Simulation summary

Calculations on the etch step (*O)2SiF2 + HF(g) → (*O)SiF3 + *OH (HF breaking the Si-O back bond, with a neighbouring group of the surface as the proton's relay) on hydroxylated α-quartz SiO2(0001) with 9.7 geminal silanols per nm² (1.44 nm² cell) with ωB97M-V//r²SCAN+rVV10 with a CCSD(T) cluster correction (remark: not checked against measurements) yield a binding energy of the reactant on the surface before reaction (negative if bound) of -0.45 eV and a product energy with respect to the separated reactants of 0.02 eV.
With RPBE//r²SCAN+rVV10, we obtain for the reaction SiH4(g) → SiH3* + H* (dissociative adsorption) at the two atoms of one dimer (bare Si and bare Si) on clean silicon (001) surface with a 2×1 reconstruction (2.36 nm² cell) (remark: not checked against measurements) a pre-reaction adsorption energy, negative when bound of 0.01 eV and an E_rxn (product vs. separated reactants) of -1.65 eV.
With rev-vdW-DF2//r²SCAN+rVV10, we obtain for the reaction SiH2Cl2(g) → SiH2Cl* + Cl* (dissociative adsorption; SiH2Cl goes to the Ge rest atom and Cl to the Ge adatom) at an adatom and the nearest rest atom (bare Ge and bare Ge) on clean Ge(111)-2x2, adatom model (1.66 nm² cell) (remark: not checked against measurements) a pre-reaction adsorption energy, negative when bound of -0.37 eV and an E_rxn (product vs. separated reactants) of -0.77 eV.
Calculations on the reaction SbH3(g) → SbH2* + H* (dissociative adsorption) at the two atoms of one dimer (bare Ge and bare Ge) on clean silicon (001) surface with a 2×1 reconstruction (2.36 nm² cell) with RPBE//r²SCAN+rVV10 (remark: not checked against measurements) yield a pre-reaction adsorption energy, negative when bound of -0.31 eV and an E_rxn (product vs. separated reactants) of -1.27 eV.
Calculations on the etch step (*N)2(*NH)SiF + CHF3(g) → (*N)2SiF2···*NH(CHF2) (CHF3 adding across the Si-N back bond (to *NH)) on F/NH-terminated β-Si3N4(0001) (6.0 F/nm², 6.0 NH/nm²) (1.50 nm² cell) with RPBE//r²SCAN+rVV10 (remark: not checked against measurements) yield an initial-state adsorption energy E_ad (negative for binding) of 0.25 eV, an energy of reaction (infinitely separated reactants to product) of 4.28 eV and a ΔE_rxn (separated reactants → product, best site found) of 2.99 eV.